Computed values

ClF₃/α-cristobalite SiO₂(101) with 4.9 F nm⁻² (coverage 0.61 per nm², intact) was studied in r²SCAN+rVV10 (remark: not checked against measurements), where its adsorption energy E_ads (negative = exothermic) equals -0.36 eV.